DFT results

polar Pca2₁ orthorhombic ZrO$_{2}$, (111) film at +1% biaxial strain, single domain, axis 1 the long one and 3 along the polarization as counted from fluorite by r2SCAN+rVV10 (remark: not checked against measurements) -> stiffness matrix element C11 346 GPa, stiffness matrix element C22 381 GPa, stiffness matrix element C33 373 GPa, stiffness matrix element C23 121 GPa, stiffness matrix element C13 97 GPa, stiffness matrix element C12 129 GPa
diamond cubic Si in No. 227, F at a substitutional site by HSE06 -> (0/+) level relative to the valence band maximum 0.46 eV, (0/+) level's depth below the conduction band minimum 0.68 eV, (-/0) level relative to the valence band maximum 0.92 eV, (-/0) level's depth below the conduction band minimum 0.22 eV
wurtzite GaN in No. 186, complex of an O atom occupying a N lattice site and a Ga-site vacancy, charge -2, Cs symmetry, local vibrational mode: the only one, in a phonon gap by PBEsol at r2SCAN's lattice (remark: its lab check passed, but had no case like this) -> ν$_{harm}$ 345 cm^-1
reaction Li(OH)(g) + e⁻ → Li⁺(g) + OH⁻(g) + e⁻ by PBE0-D3(BJ)//ωB97X-D3(BJ) (remark: not checked against measurements) -> thermochemical onset at 0 K 8.09 eV
Th segregated at the Σ9 (114)[1$\bar{1}$0] symmetric tilt grain boundary in fcc Ir, substituting for Ir 1.8 Å from the boundary plane, one solute atom per 1.25 nm² by r²SCAN (remark: this method missed its lab check) -> ΔE$_{seg}$ (bulk Ir substitutional reference, negative = exothermic segregation) -2.56 eV
C2H4 adsorbed on bare TiN(100), coverage 0.86 per nm², intact by RPBE (remark: the same calculation in r2SCAN+rVV10 missed its lab check) -> adsorption energy E$_{ads}$ (negative = exothermic) -0.02 eV
unimolecular decomposition of CF$_{3}$CHFCF$_{3}$(g) to CF$_{3}$CHCF$_{3}$(g) and F(g), parent molecule: 1,1,1,2,3,3,3-heptafluoropropane by ωB97M-V//ωB97X-D3(BJ) (remark: not checked against measurements) -> ΔE$_{diss}$(0 K) 4.66 eV
gaseous Ni(CNMe), name: (methyl isocyanide)nickel by ωB97M-V//ωB97X-D3(BJ) (remark: spin-contaminated) -> Ni(4s) character of the attached electron's orbital at the anion's equilibrium geometry 47 %, Ni(3d) character of the attached electron's orbital at the anion's equilibrium geometry 10 %, C(2s) character of the attached electron's orbital at the anion's equilibrium geometry 8 %, proportion of the added electron's orbital lying outside the occupied shells of the free atoms at the optimized anion geometry 33 %, √⟨r²⟩ of the excess-electron orbital at the anion's equilibrium structure 2.3 Å
LiTaO$_{3}$ in No. 161, LiNbO3-type structure, in hydrostatic tension by RPBE (remark: not checked against measurements) -> first-peak true stress of the perfect crystal under hydrostatic tensile loading 6.63 GPa, mean linear strain ε$_{eng}$ at σ$_{peak}$ 5 %
the reaction CH2CH* → CH2C* + H* on Si-terminated Mo5Si3(110) by RPBE//rev-vdW-DF2 (remark: not checked against measurements) -> ΔE of reaction with adsorbates at infinite separation -0.23 eV
heavily doped InP (F-43m) with 3.12% substitution of P by S ([S] = 6.1×10²⁰ cm⁻³), periodic array of neutral dopants, at the undoped r2SCAN+rVV10 lattice, no spin-orbit coupling by LAK on r2SCAN geometries (remark: the same calculation in HSE06 missed its lab check; the sampled k-points may miss some valleys) -> optical m* for n-type carriers 0.301 mₑ, plasma energy E$_{p}$ without background dielectric screening 1.67 eV
2H-AlN, complex of a Be atom occupying an Al lattice site and an Al-site vacancy, net spin 1 μB at charge +1 and 0 μB at charge 0, in a metastable form at charge +1 by HISS (remark: the same atoms are lower as another defect; may be a broken-symmetry spin state; the spin is unsure; such values missed their lab check) -> energy released on relaxing charge state +1 from the equilibrium geometry of charge state 0 to its own 1.33 eV, Huang-Rhys parameter for charge state +1, from the relaxed geometry of charge state 0 25, accepting-mode phonon energy ħΩ for charge state +1, along the +1/0 configuration coordinate 49 meV, energy released on relaxing charge state 0 from the equilibrium geometry of charge state +1 to its own 1.25 eV, Huang-Rhys parameter for charge state 0, from the relaxed geometry of charge state +1 18, accepting-mode phonon energy ħΩ for charge state 0, along the +1/0 configuration coordinate 64 meV
α-quartz SiO$_{2}$, B atom occupying a Si lattice site, charge +1, spin 1, about C2 symmetry, nucleus: Si with 4 O at 1.60 to 1.63 Å, 3.87 Å from the atom with the most spin, mean of 2 alike by HSE06 (remark: a lower, rearranged state exists; HSE06, which gave the structure, may spread the hole too far; the isotropic part lacks core polarization) -> smallest-magnitude principal value of the ²⁹Si hyperfine tensor 0.88 MHz, ²⁹Si A-tensor principal component of second-largest magnitude 1.28 MHz, silicon-29 hyperfine interaction along the principal axis of strongest coupling 1.32 MHz
the gas-phase ion-pair formation e⁻ + Zn(allyl)Cl → ZnCl⁻ + allyl⁺ + e⁻ by PBE0-D3(BJ)//ωB97X-D3(BJ) (remark: not checked against measurements) -> thermochemical onset at 0 K 8.48 eV
initially bare Ru(0001), after adsorbing 11.9 Br per nm², removal of one surface atom as RuBr2(g), 0.76 nm² cell by r2SCAN+rVV10 (remark: not checked against measurements; a rebuilt layer, which a real surface needn't reach; an upper bound) -> lowest-energy removal cost among the sites examined, any ligands taken off the surface 2.33 eV
low-density a-InGaZnO$_{4}$ model with ρ = 5.24 g·cm⁻³, Ga atom (bonded to 4 O; 2.43 Å from the defect) at an O vacancy holding two H (charge +2; as one H on metal and a hydroxyl; the missing O was bonded to 2 Ga and 1 Zn; nearest metals Ga at 1.7 Å, Ga at 1.9 Å, In at 4.0 Å, Ga at 4.0 Å and Zn at 4.2 Å) by LAK on r2SCAN geometries (remark: such values missed their lab check; a learned potential made the glass) -> C_Q (e²qQ/h) of ⁷¹Ga 9.5 MHz
amorphous Si2N2O with 1.7 NH2, 3.4 OH and 3.4 NH per nm², reaction O-[C3H9Si]* + MoCl5 → O-MoCl4* + [C3H9Si]Cl at a full inhibitor layer of (dimethylamino)trimethylsilane (bound by SiMe3(NMe2) + H* → SiC3H9* + C2H7N; 2.5 per nm²), 1.18 nm² cell by HSE06-D3(BJ)//r2SCAN+rVV10 (remark: not checked against measurements; from a constrained structure, not a true saddle; its edge-sharing tetrahedra may be unusually reactive; its electronic state is in doubt; one patch of a glass that a learned potential made; the slab has a lower form) -> transition-state energy relative to the adsorbed state 1.79 eV
elementary step MoO(NH$_{3}$)(OH)* → MoO(H$_{2}$O)(NH$_{2}$)* on β-Mo$_{2}$N(001) with Mo/N termination by r2SCAN+rVV10//rev-vdW-DF2 (remark: this method puts whole depositions too far uphill) -> ΔE of reaction with adsorbates at infinite separation 0.47 eV
reconstructed fluorinated β-Ga$_{2}$O$_{3}$(010) with terminal and bridging F after adsorption of 4.4 HF/nm², removal of one surface atom as GaF3(g), 1.37 nm² cell by HSE06//r2SCAN+rVV10 (remark: not checked against measurements; a rebuilt layer, which a real surface needn't reach; an upper bound) -> lowest-energy removal cost among the sites examined, any ligands taken off the surface 2.14 eV
amorphous Al$_{2}$O$_{3}$ surface with an OH density of 7.2 nm⁻², reaction O-H* + SiMe2(NMe2)2 → O-SiMe2(NMe2)* + HNMe2 (SiMe2(NMe2)2 = bis(dimethylamino)dimethylsilane), 1.11 nm² cell by ωB97M-V//r2SCAN+rVV10 (remark: not checked against measurements; one patch of a glass that a learned potential made; the gaseous product is hardly bound there; the slab has a lower form) -> reaction energy from the separated reactants to the adsorbed products -0.87 eV
amorphous HfO$_{2}$ surface with an OH density of 6.7 nm⁻², reaction SiPh(OMe)3 → SiPh(OMe)2* + OMe* (SiPh(OMe)3 = trimethoxy(phenyl)silane), 1.19 nm² cell by r2SCAN+rVV10 (remark: one patch of a glass that a learned potential made; other bonds change too) -> q$_{B}$(reacting Hf, TS) from Bader charge analysis 2.72 e, q$_{B}$(reacting Si, TS) from Bader charge analysis 3.24 e
reaction Al(C2H5)(acac)* → Al(acac)* + C2H5* on Al/Co-terminated CoAl(110), acac: acetylacetonate by harmonic transition-state theory on optB88-vdW//rev-vdW-DF2 (remark: the same calculation in rev-vdW-DF2 missed its lab check on barriers) -> log₁₀(k_−1/s⁻¹), reverse step, per site with θ = 1 for each reacting adsorbate, T = 300 °C 8.0
In,Ta-codoped polar orthorhombic ZrO$_{2}$ (Pca2₁) with 3.12% In and 3.12% Ta on the cation sites, stress-free, one quasi-random Zr30InTaO64 cell by HSE06 (remark: not checked against measurements) -> mean optical dielectric constant 4.69
V$_{3}$Si in No. 223, randomly placed Si vacancies, 6.2 per 100 lattice sites, or 25% of the Si sites, atoms at rest, averaged over directions by r2SCAN + Kubo-Greenwood on PBEsol geometries (remark: not checked against measurements; many defects may have changed form on relaxing) -> residual resistivity ρ$_{0}$ 104 μΩ·cm, residual electrical resistivity normalized by defect concentration 17 μΩ cm per % of sites
interstitial N at the coincidence interface of Al-terminated θ-CuAl2(001) with two sheets of graphene, most stable site, one solute atom per 1.08 nm², matched at 3:20 surface cells, rotated by 15°, graphene strained by 3.5% and -0.4% by r2SCAN+rVV10 (remark: an idealized interface, with no sites tried inside the graphene) -> minimum N-Al distance from the solute 1.82 Å, atoms-in-molecules (AIM) charge of the N solute atom -2.37 e, m$_{Hirshfeld}$ of the N solute 0.00 μB, Voronoi volume of the N solute 13.1 Å3
atomic H adsorbed on clean Al(111), coverage 0.91 per nm² by rev-vdW-DF2 (remark: the same calculation in r2SCAN+rVV10 missed its lab check) -> adsorption energy E$_{ads}$ (negative = exothermic) -2.21 eV, binding energy relative to ½ H$_{2}$ (negative = more stable than ½ H$_{2}$) 0.22 eV
B11 ZrAg in No. 129, r2SCAN structure by PBEsol -> v$_{F}$ (Fermi-surface average) 5.32 ×10⁵ m/s
Rh in No. 225, Br interstitial migration, under 1 bar each of HBr and H2, as if the solution stayed dilute and no compound formed by r2SCAN+rVV10 + harmonic transition-state theory on rescaled r2SCAN geometries and vibrations (remark: not checked against measurements; the small cell strains the interstitial, raising its energy; the small cell strains the saddle, raising its energy) -> log₁₀[Φ/(atoms m⁻¹ s⁻¹)] at 100 °C -103.8, log₁₀[Φ/(atoms m⁻¹ s⁻¹)] at 400 °C -49.8, log₁₀[Φ/(atoms m⁻¹ s⁻¹)] at 800 °C -24.7
aqueous-phase scission of the Si–Si bond in SiH$_{3}$-SiH$_{3}$ (a molecular model of silicon) by HCl, 3 further explicit waters, etchant at 1 mol/L, its parts already together, direct path with no adduct by LC-ωPBE-D3(BJ)/SMD//B3LYP-D4 (remark: this method missed its lab check) -> ΔG of the reactant complex vs. separated reactants (25 °C) 27.7 kJ mol⁻¹, Gibbs energy of the transition state relative to the separated reactants (Si-Cl forms, Si-Si breaks and H transfer, 25 °C) 140.3 kJ/mol
3C-SiC in F-43m, Ag on Si's site, neutral, 3 unpaired electrons, 1e20 defects/cm³ by PBEsol (partly with r2SCAN force constants) + T-matrix and Boltzmann transport (remark: the same calculation in r2SCAN missed its lab check; leaves out scattering by the defect's spin or reorientation; may not be converged in the phonon mesh; from a small supercell, whose images affect the defect strongly) -> κ$_{lat}$ at 300 K with the defects modeled as pure mass disorder 202 W/m·K, lattice thermal conductivity κ$_{L}$ at 300 K including only the force-constant perturbation of the defect 273 W/m·K
gas-phase dissociation AlMe2(iPr) → AlMe(iPr) + CH3 by ωB97M-V//ωB97X-D3(BJ) (remark: not checked against measurements) -> ΔE$_{diss}$(0 K) 3.62 eV
amorphous InGaZnO_x (In/Ga/Zn molar ratio 1/4/1), Zn atom (bonded to 5 O; 3.93 Å from the defect) at an O vacancy (charge 0; the missing O was bonded to 3 Ga; nearest metals Ga at 1.6 Å, Ga at 1.7 Å, Ga at 2.4 Å, Ga at 2.8 Å and Ga at 3.2 Å) by LAK on r2SCAN geometries (remark: such values missed their lab check; a learned potential made the glass) -> ⁶⁷Zn quadrupole coupling C_Q (eQV_zz/h) -7.2 MHz